Simulation summary

DFT (LDA) run on NaAg2InCl6 (sodium silver indium chloride) (R3), Pb_In, sublattice concentration 1/4 finished: computed largest eigenvalue gap in the neighborhood of the Fermi level = 1.456 eV, computed ε(lowest unoccupied) − ε(highest occupied) = 0.000 eV
DFT (LDA) run on ordered ZrIn0.5Al0.5 (100) (I-4m2), slab thickness = 8.3 Å finished: electronic DOS in a window of about ±0.2 eV centered on the Fermi energy = 0.833 states/eV per atom